DFT results

crystal & system & functional & remark & ΔE$_B$(In 1s, initial state) with respect to the pristine-film In average [eV] & In 1s BE shift (initial state only, same atom, defective minus pristine) [eV] \\
\hline
amorphous In-Ga oxide (In:Ga = 3:1) & In atom (bonded to 5 O; to 6 O without the defect; 3.43 Å from the defect) at an O vacancy with one H 3.2 Å away (charge -1; as H on metal; the missing O was bonded to 4 In; the metals nearest to the vacant site are In at 1.8 Å, In at 1.8 Å, In at 2.4 Å, In at 3.8 Å and In at 3.8 Å) & DFT-r2SCAN & not checked against measurements; a learned potential made the glass; metals trap two of the electrons, and in HSE06 such forms are almost never as stable as charge +1; without the cell's charged background, about 0.2 eV higher per unit of positive charge; with the core hole its sign may differ & -0.31 & -0.71 \\
amorphous In-Zn oxide (In:Zn = 2:1) & In atom (bonded to 5 O; 3.87 Å from the defect) at an O vacancy (charge +2; the missing O was bonded to 4 In; nearest metals In at 2.1 Å, In at 2.3 Å, In at 2.5 Å, In at 2.6 Å and In at 3.3 Å) & DFT-r2SCAN & not checked against measurements; a learned potential made the glass; without the cell's charged background, about 0.2 eV higher per unit of positive charge; with the core hole its sign may differ & -0.04 & 0.12 \\
amorphous In-Zn oxide (In:Zn = 1:2) & In atom (bonded to 6 O; 3.71 Å from the defect) at interstitial H (charge -1; as H on metal; nearest metals Zn at 1.6 Å, Zn at 1.7 Å, In at 2.8 Å, Zn at 2.8 Å and Zn at 3.3 Å) & DFT-r2SCAN & not checked against measurements; a learned potential made the glass; usually not the lowest form at this charge; without the cell's charged background, about 0.2 eV higher per unit of positive charge; with the core hole its sign may differ & -0.16 & -0.03 \\
non-crystalline In-Ga oxide of metal composition In:Ga = 1:2 & In atom (bonded to 6 O; 3.32 Å from the defect) at an O vacancy (charge +2; the missing O was bonded to 1 In and 2 Ga; nearest metals Ga at 1.8 Å, In at 2.1 Å, Ga at 2.6 Å, Ga at 3.2 Å and In at 3.3 Å) & DFT-r2SCAN & not checked against measurements; a learned potential made the glass; includes a lasting rearrangement of the glass; without the cell's charged background, about 0.2 eV higher per unit of positive charge; with the core hole its sign may differ & -0.04 & 0.00 \\
amorphous InGaZnO_x (In/Ga/Zn molar ratio 4/1/1) & In atom (bonded to 6 O; to 7 O without the defect; 2.30 Å from the defect) at an O vacancy (charge +2; the missing O was bonded to 2 In and 1 Ga; nearest metals Ga at 2.2 Å, In at 2.3 Å, In at 2.4 Å, Zn at 3.0 Å and In at 3.0 Å) & DFT-r2SCAN & not checked against measurements; a learned potential made the glass; includes a lasting rearrangement of the glass; without the cell's charged background, about 0.2 eV higher per unit of positive charge; with the core hole its sign may differ & 0.05 & 0.01 \\
amorphous InGaZnO$_4$ cooled from the melt at 3 K/ps & In atom (bonded to 5 O and 1 H; to 6 O without the defect; 1.94 Å from the defect) at an O vacancy holding one H (charge +1; as H on metal; the missing O was bonded to 2 In and 2 Zn; nearest metals Zn at 1.9 Å, In at 2.0 Å, Zn at 2.3 Å, In at 2.4 Å and Ga at 3.4 Å) & DFT-r2SCAN & not checked against measurements; a learned potential made the glass; without the cell's charged background, about 0.2 eV higher per unit of positive charge; with the core hole its sign may differ & 0.72 & 0.39 \\
In$_2$O$_3$ (amorphous) & In atom (bonded to 6 O; 3.64 Å from the defect) at an O vacancy holding one H (charge +1; as H on metal; the missing O was bonded to 3 In; nearest metals In at 2.1 Å, In at 2.2 Å, In at 2.3 Å, In at 3.1 Å and In at 3.2 Å) & DFT-r2SCAN & not checked against measurements; a learned potential made the glass; without the cell's charged background, about 0.2 eV higher per unit of positive charge; with the core hole its sign may differ & 0.04 & 0.20 \\
amorphous In-Zn oxide (In:Zn = 1:3) & In atom (bonded to 5 O; to 6 O without the defect; 2.70 Å from the defect) at an O vacancy holding one H (charge -1; as H on metal; the missing O was bonded to 3 In and 1 Zn; nearest metals In at 1.6 Å, In at 2.0 Å, Zn at 2.3 Å, In at 2.7 Å and In at 3.6 Å) & DFT-r2SCAN & not checked against measurements; a learned potential made the glass; it may ionize in a larger cell; metals trap two of the electrons, and in HSE06 such forms are almost never as stable as charge +1; without the cell's charged background, about 0.2 eV higher per unit of positive charge; with the core hole its sign may differ & 0.00 & 0.01 \\